Simulation summary

We ran r2SCAN+D3(BJ) on Sn9Se16Cl2 (C2/m) (close pair) and found that its shortest Cl–Cl distance is 3.779 Å.
When Y6O8Cl (P1, No. 1) (long dopant–dopant distance) is calculated with PBE, the shortest Cl–Cl distance is 4.881 Å.